Calculated properties

Sr2Pd3CuZn4 in P-4m2, Al substituting for Zn (site 1 of 3), 12.5% Al
functional: r²SCAN+SOC
near-Fermi-level density of states (DOS, window half-width ≈ 0.4 eV): 0.417 states/eV per atom